Simulation summary

Q: What does r²SCAN give for the point defect Br_O in β-Ga2O3 (C2/m) (in its lowest form at each charge) (remark: not checked against measurements)?
A: The relaxation volume in charge state +1 with the Fermi level at the valence band maximum is 13.5 Å^3, the relaxation volume ΔV_rel of the +1 charge state, Fermi energy at the conduction band edge is 20.7 Å^3, the change in formation energy per unit tensile biaxial strain in the (001) plane for charge state +1 with the Fermi level at the valence band maximum is -146 meV/% and the formation energy change per unit tensile strain under [100] uniaxial stress, q = +1, EF at the valence band maximum is -20 meV/%.

Q: What does r²SCAN give for the point defect V_Al in cubic ScAl (Pm-3m)?
A: The Ω_rel (supercell size: 108 sites) is -3.0 Å^3.

Q: What does r²SCAN give for the point defect Ti_Ga in CuAu-type In0.5Ga0.5As (an ordered alloy, in its lowest form at each charge) (remark: not checked against measurements)?
A: The relaxation volume in charge state +1 with the Fermi level at the valence band maximum is 5.1 Å^3, the relaxation volume ΔV_rel of the +1 charge state, Fermi energy at the conduction band edge is 20.5 Å^3, the change in formation energy per unit tensile biaxial strain in the (001) plane for charge state +1 with the Fermi level at the valence band maximum is -70 meV/% and the change in formation energy per unit tensile strain under uniaxial stress along [100] of the tetragonal cell, charge state +1, Fermi level at the valence band maximum is -35 meV/%.

Task: estimate the r²SCAN result for the point defect H_i in wurtzite AlN (P63mc) (in its lowest form at each charge) (remark: not checked against measurements).
Answer: relaxation volume in charge state +1 with the Fermi level at the valence band maximum 5.5 Å^3, relaxation volume ΔV_rel of the +1 charge state, Fermi energy at the conduction band edge 12.3 Å^3, change in formation energy per unit tensile biaxial strain in the (001) plane for charge state +1 with the Fermi level at the valence band maximum 6 meV/% and formation energy change per unit tensile strain under [100] uniaxial stress, q = +1, EF at the valence band maximum 2 meV/%

Task: estimate the HSE result for B on Si's site in HfSiO4 (I41/amd) (in its lowest form at each charge) (remark: not checked against measurements).
Answer: relaxation volume ΔV_rel of the 0 charge state -5.6 Å^3

Task: estimate the r²SCAN result for the point defect Hf_Mg in rocksalt MgO (in its lowest form at each charge) (remark: not checked against measurements).
Answer: relaxation volume ΔV_rel of the 0 charge state 10.1 Å^3

Task: estimate the RPBE result for Hf on Mo's site in Mo (Im-3m) (remark: the same calculation in PBEsol missed its lab check).
Answer: defect relaxation volume 4.5 Å^3, rate of change of formation energy with (110) in-plane biaxial tensile strain -79 meV/% and strain derivative of the defect formation energy under uniaxial tension along [100] -35 meV/%

Task: estimate the r²SCAN result for the point defect V_Si in diamond cubic Si (Fd-3m) (in its lowest form at each charge).
Answer: relaxation volume in charge state +2 with the Fermi level at the valence band maximum -4.2 Å^3, relaxation volume ΔV_rel of the +2 charge state, Fermi energy at the conduction band edge -9.9 Å^3, change in formation energy per unit tensile biaxial strain in the (001) plane for charge state +2 with the Fermi level at the valence band maximum 32 meV/% and formation energy change per unit tensile strain under [110] uniaxial stress, q = +2, EF at the valence band maximum 15 meV/%

Q: What does RPBE give for the point defect Re_Ru in B2 RuAl (Pm-3m) (remark: not checked against measurements)?
A: The defect relaxation volume is 1.7 Å^3, the rate of change of formation energy with (001) in-plane biaxial tensile strain is -22 meV/% and the strain derivative of the defect formation energy under uniaxial tension along [100] is -7 meV/%.

Q: What does GGA-PBEsol give for the point defect H_i in α-Co (in the lowest form on its migration path) (remark: a rival form or path lies close; the same calculation in RPBE missed its lab check)?
A: The defect relaxation volume is 1.7 Å^3.

Task: estimate the DD-r2SCAN result for the (V_Si–H_i) defect complex in orthorhombic Si2N2O (Cmc21) (in its lowest form at each charge) (remark: not checked against measurements).
Answer: relaxation volume in charge state -2 with the Fermi level at the valence band maximum 7.4 Å^3 and relaxation volume ΔV_rel of the -2 charge state, Fermi energy at the conduction band edge -12.8 Å^3

Task: estimate the r²SCAN result for the point defect C_Si in cubic CoSi2 (Fm-3m).
Answer: Ω_rel (supercell size: 192 sites) -6.9 Å^3, d_min(defect–Co) 1.90 Å, displacement of the C defect atom from its site center 0.51 Å and Bader charge of the C defect atom -0.94 e

Task: estimate the HSEsol result for Al on Ge's site in rutile GeO2 (P42/mnm) (in its lowest form at each charge) (remark: not checked against measurements).
Answer: relaxation volume ΔV_rel of the 0 charge state 0.6 Å^3

Task: estimate the DD-r2SCAN result for the (V_Si–H_i) defect complex in zincblende Si0.5Ge0.5 (an ordered alloy, in its lowest form at each charge) (remark: the spin is unsure; not checked against measurements).
Answer: relaxation volume in charge state -1 with the Fermi level at the valence band maximum -5.9 Å^3, relaxation volume ΔV_rel of the -1 charge state, Fermi energy at the conduction band edge -3.3 Å^3, change in formation energy per unit tensile biaxial strain in the (001) plane for charge state -1 with the Fermi level at the valence band maximum 42 meV/%, strain derivative of the defect formation energy for uniaxial stress along [110] (tensile strain positive), charge state -1, EF at the VBM, minimum over defect orientations -5 meV/% and max. dE_f/dε over orientations (uniaxial stress ∥ [110], tensile ε > 0, q = -1, EF = E_VBM) 45 meV/%

Q: What does GGA-PBEsol give for interstitial O in zinc-blende AlAs (F-43m) (in the lowest form on its migration path) (remark: a rival form or path lies close; not checked against measurements)?
A: The relaxation volume in charge state -2 with the Fermi level at the valence band maximum is 1.1 Å^3 and the relaxation volume ΔV_rel of the -2 charge state, Fermi energy at the conduction band edge is 8.5 Å^3.

Q: What does RPBE give for the point defect V_Ag in 3C-Ag (in the lowest form on its migration path) (remark: the same calculation in PBEsol missed its lab check)?
A: The defect relaxation volume is -4.8 Å^3.